First-principles data

Compound	Symmetry	Case	Method	Remark	Result
HfCl₂Br₂	P2/c	point defect S_{Br}, site fraction 1/12	MACE-MPA-0+D3(BJ) (machine-learned potential)	-	energy of substitution 1.85 eV
Cs₂LiFeCl₆ (110)	Fm-3m	10.6 Å thin film	DFT (PBEsol)	not the ground state	conduction band minimum below the vacuum level 5.96 eV
CoCu4Al5	C2/m	-	DFT (PBEsol)	-	N(E) within ~0.2 eV of EF 0.328 states/eV per atom; modulus of rigidity (Hill average) 74.44 GPa; Young's modulus (Voigt–Reuss–Hill average) 188.5 GPa; isotropic Poisson ratio (VRH) 0.266; vL (polycrystal) 6.460 km s⁻¹; polycrystalline shear wave velocity 3.648 km s⁻¹
ordered Sn₀.₅Ge₀.₂₅Si₀.₂₅	Cm	point defect V_{Si}[0] (site 3 of 3), 24-atom host supercell, chemical potentials taken from the elemental phases	r2SCAN meta-GGA	-	ΔEf 1.92 eV
CsSnFBr₂ (010)	P2₁/m	8.7 Å thin film	r2SCAN+D3(BJ)+SOC	doubtful: the cells may differ in a second way, such as a distortion that only some of them made, so their differences needn't come from the stated change	conduction band minimum below the vacuum level 2.30 eV
MnAu₂Ag₆	C2/m	-	SevenNet-l3i5 (machine-learned potential)	-	formation energy from the elements -0.01 eV atom⁻¹
SrSnO₂	Pmmn	-	r2SCAN+D3(BJ)	-	formation energy from the elements -2.21 eV atom⁻¹
ordered W₀.₅Mo₀.₅S₁.₅Se₀.₅	P2/m	-	HSE06+D3	-	atomic volume 18.4 Å3/atom
Co₃PtAl₄	P4/mmm	point defect Ge_{Al}, site fraction 1/16	rev-vdW-DF2	-	N(E) within ~0.4 eV of EF 0.486 states/eV per atom
ZrPdAs	P31m	point defect Bi_{As} (next to 3 Pd and 6 Zr), site fraction 1/9	MS-B86bl	doubtful: the average over energy may be far from the value at the Fermi level itself, and can even change the other way	N(E) within ~0.4 eV of EF 0.582 states/eV per atom
RuIr (001)	Pmma	18.8 Å thin film	DFT (PBEsol)	-	calculated bandgap 0.00 eV
Ti₆IrCo	I4/mmm	-	r2SCAN meta-GGA	-	calculated bandgap 0.00 eV
Nb₉Te₁₆Se₂	Cm	pair in the far arrangement	HSE12	doubtful: it includes the strain energy of another functional's geometry	energy change ΔE on forming the pair from isolated defects -0.089 eV
Sc₂Pd₅Au₅	C2/m	-	HSE06 hybrid DFT	-	N(E) within ~0.4 eV of EF 0.249 states/eV per atom
bcc Nb	-	point defect Ba_{Nb}, 12.5% Ba substitution	r2SCAN meta-GGA	-	unit cell dimension a 3.373 Å; mean dopant-site bond length (CN = 8) 2.921 Å; relative variation of the volume per atom 6.560 %
Cd₂ZnS₂Se	R3	point defect V_{Zn}[0] (next to 4 S), 48-atom host supercell, chemical potentials taken from the elemental phases	HSE06 hybrid DFT	doubtful: it includes the strain energy of another functional's geometry	ΔEf 5.11 eV
Ag3ZnIn8	Pm-3m	(111) surface, 7.5 Å film	r2SCAN meta-GGA	-	γ_surf 0.58 J/m2
NiFe	-	(110) film, about 9 Å thick ({100} on the underlying cubic axes), with Cu for the outermost Fe	DFT (PBEsol)	-	N(E) within ~0.2 eV of EF 0.766 states/eV per atom; DOS spin polarization near EF -65.80 %; maximum atom-resolved spin moment 2.641 μ_B
Hf₂TaIr (110)	P4/mmm	6.9 Å thin film	r2SCAN+rVV10	doubtful	N(E) within ~0.2 eV of EF 1.135 states/eV per atom
L12 TaRh₃	-	point defect Pd_{Rh}, site fraction 1/24	r2SCAN meta-GGA	-	N(E) within ~0.4 eV of EF 0.567 states/eV per atom
Hf₃NbC₂Si₂ (11-20)	P3m1	6.4 Å thin film	TM	doubtful: it includes the strain energy of another functional's geometry	γ_surf 2.58 J/m2
Cs2UO4	I4/mmm	(100) surface, 6.6 Å film	HSEsol	-	calculated bandgap 2.45 eV
SnHgSe₂	R3m	ultrathin sheet, 3 monolayers	SevenNet-0+D3(BJ) (machine-learned potential)	-	cleavage energy Ecl 0.41 J/m2
Sr₂Ag₃ZnAl₄	P-4m2	point defect Pb_{Al} (site 1 of 3), 25% Pb substitution	optB88-vdW	-	N(E) within ~0.4 eV of EF 0.479 states/eV per atom